Calculated properties

When Mg incorporated on the Ga sublattice (Mg_Ga) in cubic gallium(III) antimonide (in the q = -1 charge state) is calculated with PBEsol (remark: the host's gap nearly or wholly closes in this functional), the Mg–Sb stretching force constant for the 4 nearest Sb neighbors is 4.6 eV/Å².